Simulation summary

O7PSc3 (R3m) by r2SCAN → electron DOS effective mass 9.0 m_e, conduction band effective density of states N_c at 300 K 6.8e+20 cm^-3, energy offset of the second conduction band from the first 0.25 eV, m_h* 3.3 m_e, effective hole mass for density of states calculations 9.1 m_e, hole effective density of states (Nv) at 300 K 6.9e+20 cm^-3
AuCrO2 (R-3m) by r2SCAN+U → electron DOS effective mass 2.9 m_e, conduction band effective density of states N_c at 300 K 1.2e+20 cm^-3, ΔE to next CB (same spin) 0.64 eV, m_h* 0.73 m_e, effective hole mass for density of states calculations 3.3 m_e, hole effective density of states (Nv) at 300 K 1.5e+20 cm^-3